ZrNb$_3$C$_4$ (R$\bar{3}$m, No. 166), (01$\bar{1}$8)-oriented surface
functional: r2SCAN
workfunction: 3.48 eV